First-principles data

We ran r2SCAN on a carbon dopant on an aluminum site (CAl) in zinc-blende aluminum arsenide (charge-neutral, 1 unpaired spin) and found that its distance from C to As (the 3 nearest As) is 2.17 Å, its stretching force constant between C and As (the 3 nearest As) is 2.3 eV/Å², its distance from C to As (the 4th nearest As) is 2.17 Å and its stretching force constant between C and As (the 4th nearest As) is 2.3 eV/Å².